LiBa2GaS4 (P21/m), (10-4) surface, ending in half a plane of LiBa2GaS4 over LiBa2GaS4, from the bulk band edges
functional: HSE06 hybrid DFT
ionization potential (IP): 4.94 eV

CuAuAl2Te4 (I-4), (102) surface, ending in CuAuAl2Te3 over Te, from the bulk band edges
functional: HSE06 hybrid DFT
ionization potential (IP): 5.55 eV

SbN2F5 (Immm), (011) surface, ending in F over F and SbF, from the bulk band edges
functional: HSE06 hybrid DFT
ionization potential (IP): 11.99 eV

Ca$_4$GeSi (R$\bar{3}$m, No. 166), (0001)-oriented surface, terminated by Ca over Ge, from the bulk band edges
functional: HSE06 hybrid DFT
ionization potential (IP): 3.16 eV

gadolinium aluminate perovskite, (100)-oriented surface, terminated by 2 O over Gd, Al$_2$O$_2$, Gd, 2 O, 2 O, Gd and Al$_2$O, from the bulk band edges
functional: r2SCAN meta-GGA
ionization potential (IP): 7.00 eV

Ag2HgSnS4 (I-42m), (110) surface, ending in half a plane of Ag over S, from the bulk band edges
functional: r2SCAN+rVV10
ionization potential (IP): 6.32 eV

Zn$_2$GaPN$_4$ (I$\bar{4}$, No. 82), (110)-oriented surface, terminated by a half-occupied layer of ZnGa over N, from the bulk band edges
functional: HSE06 hybrid DFT
ionization potential (IP): 6.57 eV

Cd(H2PO3)2·H2O (P-1), (1-10) surface, ending in H (out of HO) over H, O (out of HO) and O, from the bulk band edges
functional: HSE06 hybrid DFT
ionization potential (IP): 8.43 eV